| compound | space group | method | remark | result |
|---|---|---|---|---|
| Pd$_{12}$PtCu$_{3}$ | No. 123 | r²SCAN | - | platinum site moment 0.37 Bohr magnetons |
| CoSnS | Pmn21 | r²SCAN | - | sulfur electric field gradient (V$_{zz}$) -3.28 ×10²¹ V/m²; (V$_{xx}$ − V$_{yy}$)/V$_{zz}$ at the S site 0.74; magnitude of C$_{Q}$(S) 5.51 MHz; highest-frequency S NQR line 2.99 MHz |
| CaThN$_{2}$ | No. 141 | r²SCAN | - | in-plane (ab) hole effective mass 0.72 m_e; m*$_{h}$,∥c 4.1 m_e |
| rubidium terbium dysprosium telluride (Rb₃Tb₂DyTe₆) | C2/m | HSE06 | 4f levels left out | calculated minimum direct band gap 2.59 eV; calculated electronic band gap E$_{g}$ with SOC included 1.63 eV; calculated min. direct gap (incl. SOC) 2.47 eV |
| CeEu$_{2}$Si$_{4}$ | No. 71 | r²SCAN | - | reflectance trough wavelength 600 nm; dip reflectance 39 % |
| MgIn$_{5}$Te$_{8}$ | No. 5 | r²SCAN+rVV10 | - | formation enthalpy -0.47 eV per atom |
| C$_{16}$H$_{15}$N$_{3}$O$_{3}$S | No. 2 | HSE06 | - | calculated bandgap energy 2.71 eV |
| Ti$_{2}$Ru | No. 139 | r²SCAN | - | unscreened Drude plasma frequency ħω_p 4.55 eV; smallest principal value of unscreened ħω_p 3.14 eV; lowest plasmon energy 10.27 eV; fraction of incident sunlight absorbed by an opaque specimen 42 %; daylight transmittance of a 10 nm film 13 %; width of the photon-energy range with hyperbolic dispersion 0.00 eV |
| BiAlO3 | P21/c | r²SCAN | - | electron effective mass 0.92 m_e |
| LiSmO$_{2}$ | No. 14 | r²SCAN | - | lithium electric field gradient (V$_{zz}$) 0.139 ×10²¹ V/m²; (V$_{xx}$ − V$_{yy}$)/V$_{zz}$ at the Li site 0.79; magnitude of C$_{Q}$(Li) 0.134 MHz; highest-frequency Li NQR line 0.074 MHz |
| Ni$_{14}$IrSn | No. 38 | r²SCAN | - | mean Ni Bader volume 11.0 Å3; mean Ir Bader volume 16.4 Å3; mean Sn Bader volume 13.3 Å3 |
| VRh3Al2 | P4/mmm | r²SCAN | - | magnitude of C$_{Q}$(Al) 0.967 MHz; highest-frequency Al NQR line 0.290 MHz |
| K2SrNpTe4 | P2/m | r²SCAN+rVV10 | - | electron effective mass along [010] 2.1 m_e; m$_{e}$* at 2° from a 19 m_e |
| Mg$_{13}$Ag$_{3}$ | No. 187 | r²SCAN | - | ε$_{2}$^inter(0.5 eV) 41; ε$_{2}$^inter(0.75 eV) 20; ε$_{2}$^inter(1 eV) 48; ε$_{2}$^inter(1.25 eV) 80; ε$_{2}$^inter(1.5 eV) 39; ε$_{2}$^inter(2 eV) 18 |
| La$_{6}$ZnIn$_{5}$ | No. 65 | r²SCAN | - | formation enthalpy -0.58 eV per atom |
| Rb$_{2}$AcPuTe$_{4}$ | No. 10 | r²SCAN+rVV10 | - | electron effective mass at 2° from [101] 18 m_e |
| MnPtZn | No. 44 | r²SCAN | - | bulk resistivity times mean free path along the axis where the product is largest 48.4 ×10⁻¹⁶ Ω m² |
| Ba$_{2}$NiPaO$_{6}$ | No. 225 | HSE06 | - | calculated single-spin-channel band gap 5.16 eV |
| BaSrNBr | No. 160 | r²SCAN+rVV10 | - | electron effective mass 0.68 m_e |
| Sr$_{2}$Ag$_{2}$In$_{3}$ | No. 12 | r²SCAN | - | formation enthalpy -0.39 eV per atom |
| CePS | No. 62 | r²SCAN | - | occupation n_5d per Ce atom 1.9; occupation n_4f per Ce atom 1.2; normalized first moment of the occupied Ce 4f projected density of states about E$_{F}$ -0.54 eV; occupation n_3p per P atom 3.4; occupation n_3p per S atom 4.6; normalized first moment of the occupied S 3p projected density of states about E$_{F}$ -3.45 eV |
| dellaite (Ca$_{6}$Si$_{3}$O$_{11}$(OH)$_{2}$) | - | r²SCAN | - | occupation n_1s per H atom 0.3; band center ε_1s − E$_{VBM}$ of occupied H states -4.85 eV; occupation n_3p per Si atom 0.9; band center ε_3p − E$_{VBM}$ of occupied Si states -3.42 eV; occupation n_2p per O atom 5.3; band center ε_2p − E$_{VBM}$ of occupied O states -1.89 eV |
| Cs$_{2}$MgH$_{4}$ | No. 62 | r²SCAN | - | valence-band separation E$_{v1}$ − E$_{v2}$ 0.00 eV |
| BaMgSnTe$_{3}$ | No. 11 | r²SCAN+rVV10 shifted to the HSE06 gap | - | refractive index in the long-wavelength limit 2.87; ion-clamped dielectric constant 8.21; refractive index n (λ = 589 nm) 3.40; birefringence in the long-wavelength limit 0.219; birefringence Δn at 589 nm 0.478; photon energy at which the direct absorption coefficient reaches 1 μm⁻¹ 2.31 eV |
| Sc$_{3}$Pd$_{7}$Si$_{4}$ | No. 12 | r²SCAN | - | L* (CIELAB colour) 78; CIELAB red-green coordinate a* -2; CIE 1976 b* coordinate 4; chroma (C*$_{ab}$) 4 |
| Ag$_{2}$BiAlSe$_{4}$ | No. 31 | r²SCAN+rVV10 | - | electron mass parallel to the c-axis 0.32 m_e; electron effective mass along a 0.50 m_e; electron effective mass along [010] 0.92 m_e |
| CsFeInF6 | C2 | r²SCAN+U | - | energy above the hull (EAH) 28 meV per atom; D$_{calc}$ 3.91 g cm⁻³ |
| AgRuF$_{6}$ | No. 216 | r²SCAN | - | electron density-of-states effective mass 8.4 m_e; conduction-band effective DOS at 300 K 6.2e+20 cm^-3; separation between the lowest conduction band and the next one of the same spin 0.02 eV; valence-band hole effective mass 6.6 m_e; hole density-of-states effective mass 5.6 m_e; N$_{V}$ (300 K) 3.3e+20 cm^-3 |
| LiS$_{2}$ | No. 14 | r²SCAN | - | electron effective mass 0.82 m_e |
| In$_{2}$SnS$_{4}$ | No. 63 | r²SCAN | - | occupation n_5s per In atom 0.9; band center ε_5s − E$_{VBM}$ of occupied In states -6.50 eV; occupation n_5p per In atom 1.5; occupation n_5s per Sn atom 1.9; band center ε_5s − E$_{VBM}$ of occupied Sn states -5.31 eV; occupation n_5p per Sn atom 1.5 |
| ordered Sr$_{0.5}$Ca$_{0.5}$Ir | No. 38 | r²SCAN | - | ε$_{2}$^inter(3 eV) 13; ε$_{2}$^inter(5 eV) 6.1 |
| BaSr2Ag3 | P4/mmm | r²SCAN | - | calculated bandgap energy 0.00 eV |